First-principles data

We ran LDA on orthorhombic BiSbO₂Br₂ in Imma (remark: doubtful: it includes the strain energy of another functional's geometry) and found that its excess enthalpy over a mechanical mixture of P4/nmm BiOBr and P4/nmm SbOBr is -12.57 meV per atom.